Q: What does r²SCAN+rVV10 give for monolayer h-BN under 3% of biaxial tension (remark: a thin slab's edges, which may be those of its other face)?
A: The valence band maximum relative to the vacuum level is -6.15 eV and the conduction band minimum relative to the vacuum level is -1.03 eV.

Q: What does r²SCAN+rVV10 give for initially bare Au(111), after adsorbing 10.3 O per nm² (0.87 nm² cell) (remark: a rebuilt layer, which a real surface needn't reach)?
A: The mean Bader charge before the modification (lifted surface Au bonded to 2 O of the added atoms) is -0.04 e, the mean Bader charge after the modification (lifted surface Au bonded to 2 O of the added atoms) is 0.54 e, the mean length of the intact back bonds to Au before the modification (lifted surface Au bonded to 2 O of the added atoms) is 2.899 Å and the mean length of the intact back bonds to Au after the modification (lifted surface Au bonded to 2 O of the added atoms) is 3.035 Å.

Q: What does HSE06 on r²SCAN geometries give for an O atom (bonded to 3 Ga; 2.97 Å from the defect) at an O vacancy (charge +2; the missing O was bonded to 3 Ga; nearest metals Ga at 2.4 Å, Ga at 2.7 Å, Ga at 2.8 Å, Ga at 3.0 Å and Ga at 3.0 Å) in amorphous Ga2O3 (a-Ga2O3) (remark: such values missed their lab check; a learned potential made the glass)?
A: The quadrupole coupling C_Q of ¹⁷O is 6.14 MHz.

Task: estimate the harmonic transition-state theory on r²SCAN+rVV10//rev-vdW-DF2 result for the reaction H2O2* → OOH* + H* on Ir(111) precovered with 2.5 Me-amd per nm² (1.61 nm² cell, Me-amd: N,N'-dimethylacetamidinate) (remark: the same calculation in rev-vdW-DF2 missed its lab check on clean surfaces' barriers; any barrier to entering the layer is left out).
Answer: log10 of the reaction probability per collision from the gas (300 °C, if the layer doesn't block it) 0.0

Task: estimate the r²SCAN ΔSCF on r²SCAN+rVV10 geometries result for a Si atom (in a molecule with no bond to the surface; bonded to 3 O and C) of intact adsorbed SiPh(OMe)3 on β-Si3N4(0001) with 6.0 NH2 and 6.0 NH per nm² (coverage 0.67 per nm²) (remark: not checked against measurements).
Answer: core-level Si 2p3/2 binding-energy shift (relative to Si bonded to 3 O and C in gaseous SiPh(OMe)3) -0.53 eV, initial-state part of the Si 2p3/2 shift (relative to Si bonded to 3 O and C in gaseous SiPh(OMe)3) 0.22 eV and final-state (screening) part of the Si 2p3/2 shift (relative to Si bonded to 3 O and C in gaseous SiPh(OMe)3) -0.75 eV

Task: estimate the LAK with a full core hole on r²SCAN geometries result for the mean spectrum of 8 random O atoms in amorphous gallium zinc oxide with an atomic Ga:Zn ratio of 2:1 (quenched structure 3, no defects, broadening of 1 eV, energy axis shifted so the ZnO peak matches experiment) (remark: such values missed their lab check; a learned potential made the glass).
Answer: onset of the O K-edge absorption (where the cross-section reaches 0.25 Mb) 532.57 eV, centroid of the O K-edge absorption (over 528 to 548 eV) 538.78 eV and peak energy of the O K-edge absorption (the only peak) 535.1 eV

Q: What does B3LYP-D4/C-PCM give for the first transition state in the aqueous cleavage of the Si-N bond of Si(NHSiH3)(NH2)2-NH2 (a cluster model of silicon nitride) by OH⁻ with N(CH3)4⁺ (3 further explicit waters, etchant at 1 mol/L, its parts already together, associative path; at this point: Si-O forms)?
A: The Si-N distance (bond to the leaving group) is 1.721 Å, the magnitude of the imaginary frequency is 125 cm-1, the Si-O distance (forming bond) is 2.620 Å and the angle between the forming bond and the bond to the leaving group is 80 degrees.

Task: estimate the harmonic transition-state theory on optB88-vdW//rev-vdW-DF2 result for the reaction MoO2(acac)2* → MoO2(CH3C(O)CC(CH3)O)(acac)* + H* on Mo(110) precovered with 14.3 Zn per nm² (1.75 nm² cell, acac: acetylacetonate) (remark: the same calculation in rev-vdW-DF2 missed its lab check on clean surfaces' barriers; may be too fast, as any rise to the separated fragments isn't counted).
Answer: log10 of the forward rate constant in s⁻¹ (200 °C) -8.0, log10 of the forward rate constant in s⁻¹ (300 °C) -4.4, log10 of the forward rate constant in s⁻¹ (400 °C) -1.8 and log10 of the reaction probability per collision from the gas (300 °C) -6.6